Simulation summary

compound, space group, theory, valence band effective density of states Nv at 300 K [per cm³], VB1–VB2 splitting in the spin channel of the VBM [eV], absolute energy difference between the majority- and minority-spin VBMs [eV]
Mn3Cr3V2O16, "P1, triclinic", r2SCAN+U, 6.4e+20, 0.04, 1.28